When the (0 1 0) face of KTlCdSnTe4 (I222, #23) (d_slab = 4.2 Å) is calculated with hybrid DFT (HSE06), the ⟨d_NN⟩ is 2.996 Å, the film thickness measured between the outermost atomic centers is 2.852 Å and the minimum interatomic distance is 2.779 Å.
When the (0 0 1) face of Ti8AlSb2 (C2/m, #12) (d_slab = 12.7 Å) is calculated with DFT-PBEsol, the ⟨d_NN⟩ is 2.747 Å, the film thickness measured between the outermost atomic centers is 11.47 Å and the minimum interatomic distance is 2.672 Å.
We ran DFT (r2SCAN) on the (1 0 0) face of BaAg2HfSe4 (I222, #23) (d_slab = 10.0 Å) and found that its ⟨d_NN⟩ is 2.654 Å, its film thickness measured between the outermost atomic centers is 10.34 Å and its minimum interatomic distance is 2.495 Å.
We ran DFT (r2SCAN) on the (100) surface of LaSnSe (P4/nmm) (8.4 Å film) and found that its ⟨d_NN⟩ is 2.878 Å, its film thickness measured between the outermost atomic centers is 6.806 Å and its minimum interatomic distance is 2.828 Å.
We ran hybrid DFT (HSE06) on the (11-20) face of InAl3P2Sb2 (R3m, #160) (d_slab = 8.4 Å) and found that its ⟨d_NN⟩ is 2.478 Å, its film thickness measured between the outermost atomic centers is 7.248 Å and its minimum interatomic distance is 2.311 Å.
We ran DFT-PBEsol on the (11-20) face of CePdP (P6_3/mmc, #194) (d_slab = 4.1 Å) and found that its ⟨d_NN⟩ is 2.559 Å, its film thickness measured between the outermost atomic centers is 2.155 Å and its minimum interatomic distance is 2.399 Å.
We ran DFT-PBEsol on the (1 1 0) face of Fe2Co3Pt5 (P4/mmm, #123) (d_slab = 7.6 Å) and found that its ⟨d_NN⟩ is 2.550 Å, its film thickness measured between the outermost atomic centers is 5.615 Å and its minimum interatomic distance is 2.513 Å.
When the (010) surface of Y6CoBr10 (P-1) (8.0 Å film) is calculated with hybrid DFT (HSE06), the ⟨d_NN⟩ is 2.761 Å, the film thickness measured between the outermost atomic centers is 7.428 Å and the minimum interatomic distance is 2.463 Å.